formula & space group & functional & result \\
\hline
KIr2P2 & I4/mmm & r2SCAN meta-GGA & atomic volume 20.3 Å³ per atom \\
thallium bismuth iron oxide TlBiFe$_2$O$_5$ & P4/mmm & r²SCAN+U & formation enthalpy -1.39 eV/atom \\
cobalt beryllium boride CoBeB & Fdd2 & r2SCAN meta-GGA & calculated density 5.87 g/cc; cohesive energy (E$_{coh}$) 5.05 eV/atom; density of states at the Fermi level 0.03 per eV per atom \\
hexagonal GaS & - & r2SCAN meta-GGA & magnetic moment per atom 0.00 μB per atom \\